## the reaction Ru(EtCp)2* → Ru(cyclo[C(CHCH3)CHCHCHCH])(EtCp)* + H* on Ru(0001) precovered with 7.5 NH per nm², 1.59 nm² cell
harmonic transition-state theory on optB88-vdW//rev-vdW-DF2 results
remark: the same calculation in rev-vdW-DF2 missed its lab check on clean surfaces' barriers; may be too fast, as any rise to the separated fragments isn't counted
log10 k_f(200 °C) in s⁻¹: -0.2
log10 k_f(300 °C) in s⁻¹: 2.0
log10 k_f(400 °C) in s⁻¹: 3.6

## SiHF2* dissociation to SiHF* + F* at the (321) surface of molybdenum
harmonic transition-state theory on optB88-vdW//rev-vdW-DF2 results
remark: the same calculation in rev-vdW-DF2 missed its lab check on barriers
log10 k_f(200 °C) in s⁻¹: 9.6
log10 k_f(300 °C) in s⁻¹: 10.3
log10 k_f(400 °C) in s⁻¹: 10.7
log10 of the reverse rate constant in s⁻¹ at 300 °C, per site at unit coverages: 4.1